rev-vdW-DF2 gives the NH2NH/Ir(111) adsorption system a shortest bond from adsorbate N to surface Ir of 2.10 Å, a N-H bond length within the adsorbate of 1.03 Å and a N-N bond length within the adsorbate of 1.45 Å.